DFT results

tetragonal zircon bismuth vanadate (I4_1/amd) by DFT-HSE06 → lattice constant a 7.310 Å, lattice constant c 6.410 Å, density 6.281 g/cm³, mean distance to the nearest neighbour 1.817 Å, shortest distance between two atoms 1.701 Å [lab value: a = 7.303, c = 6.458 Å (dreyerite, zircon type), density = 6.25 g/cm³ (dreyerite, X-ray)]
GeSSe, sheet by DFT-r2SCAN → lattice constant a 21.16 Å, lattice constant b 21.81 Å, height between the outermost atoms 2.918 Å
zinc silicate (I-42d), C_{Si}, sublattice concentration 1/8 by DFT-HSE06 → lattice constant a 7.006 Å, lattice constant c 6.389 Å, mean distance from the doped site to its 4 nearest neighbours 1.404 Å, change in volume per atom -1.946 %
Co2Cu2In3Sb3 (P3m1) by DFT-r2SCAN → lattice constant a 4.160 Å, lattice constant c 12.88 Å
CaInBr3 (Cmcm) by DFT-HSE06 → lattice constant a 4.286 Å, lattice constant b 14.40 Å, lattice constant c 10.95 Å, density 3.879 g/cm³, mean distance to the nearest neighbour 2.967 Å, shortest distance between two atoms 2.905 Å
Ge2OF4 (Cc) by r2SCAN+rVV10 → lattice constant a 5.457 Å, lattice constant b 18.70 Å, lattice constant c 5.239 Å
post-perovskite calcium ruthenium trioxide, Pt_{Ru}, sublattice concentration 1/6 by DFT-r2SCAN → lattice constant a 3.143 Å, lattice constant b 9.730 Å, lattice constant c 7.273 Å, mean distance from the doped site to its 6 nearest neighbours 2.030 Å, change in volume per atom 0.545 %
lead dioxide (Pnma), S_{O} (4-fold site), doped with 6.25% sulfur by DFT-r2SCAN → lattice constant a 9.004 Å, lattice constant b 3.453 Å, lattice constant c 5.686 Å, mean distance from the doped site to its 4 nearest neighbours 2.620 Å, change in volume per atom 9.822 %
cinnabar (mercury sulfide) by r2SCAN+D3(BJ) (remark: doubtful: two programs disagree under rev-vdW-DF2) → lattice constant a 4.185 Å [lab value: a = 4.149, c = 9.495 Å (cinnabar, 298 K, X-ray diffraction)]
GdMnGe2O7 (Cmme), S substituting for O (next to 2 Ge), 1 in 28 by DFT-PBEsol → lattice constant a 8.017 Å, lattice constant b 13.24 Å, lattice constant c 4.815 Å, mean distance from the doped site to its 2 nearest neighbours 2.223 Å, change in volume per atom 2.382 %
Cu2Ti3Hf (P4mm) by DFT-r2SCAN → lattice constant a 3.002 Å, lattice constant c 10.67 Å
NbMoSeTe3 (P3m1) by r2SCAN+rVV10 → lattice constant a 3.561 Å, lattice constant c 13.85 Å
Pt2B (P63/mmc), Ti substituting for Pt, 1 in 16 by DFT-r2SCAN → lattice constant a 2.965 Å, lattice constant c 10.19 Å, mean distance from the doped site to its 3 nearest neighbours 2.525 Å, change in volume per atom 1.091 %
Cr4ZnMnS8 (F-43m) by DFT-r2SCAN → lattice constant a 10.04 Å
C15 Mo2Zr, W_{Mo}, doped with 6.25% tungsten by DFT-r2SCAN → lattice constant a 7.599 Å, mean distance from the doped site to its 6 nearest neighbours 2.693 Å, change in volume per atom -0.061 %
Sn5Mg2 (P4/mbm) by DFT-r2SCAN → lattice constant a 10.44 Å, lattice constant c 3.259 Å
Ba2VS4 (I4/mmm) by DFT-r2SCAN → lattice constant a 4.650 Å, lattice constant c 15.96 Å, density 4.367 g/cm³, mean distance to the nearest neighbour 2.615 Å, shortest distance between two atoms 2.325 Å
Al2Mg2S5 (C2/m) by r2SCAN+D3(BJ) → lattice constant a 6.349 Å, lattice constant b 3.669 Å, lattice constant c 15.15 Å, density 2.473 g/cm³, mean distance to the nearest neighbour 2.319 Å, mean distance from Al to its 4 nearest neighbours 2.278 Å
MnMoP2 (P63/mmc) by DFT-PBEsol → lattice constant a 3.204 Å, lattice constant c 11.77 Å, density 6.757 g/cm³, mean distance to the nearest neighbour 2.329 Å, shortest distance between two atoms 2.292 Å
sphalerite zinc telluride, Bi_{Zn}, sublattice concentration 1/27 by DFT-r2SCAN → lattice constant a 6.162 Å, mean distance from the doped site to its 4 nearest neighbours 3.013 Å, change in volume per atom 2.329 %
strontium orthovanadate (R-3m), Al_{V}, doped with 25% aluminum by DFT-r2SCAN → lattice constant a 5.605 Å, lattice constant c 20.20 Å, change in volume per atom 0.246 %
MAX-phase AlTi2N, As_{Al}, sublattice concentration 1/8 by DFT-r2SCAN → lattice constant a 2.977 Å, lattice constant c 13.53 Å, mean distance from the doped site to its 12 nearest neighbours 2.873 Å, change in volume per atom -0.679 %
Pd4Mg8Ca (C2/m), Zr_{Ca}, sublattice concentration 1/4 by DFT-PBEsol → lattice constant a 10.87 Å, lattice constant b 9.310 Å, lattice constant c 5.609 Å, mean distance from the doped site to its 20 nearest neighbours 3.410 Å, change in volume per atom -1.145 %
AgTeF6 (Fm-3m) by DFT-r2SCAN → lattice constant a 8.601 Å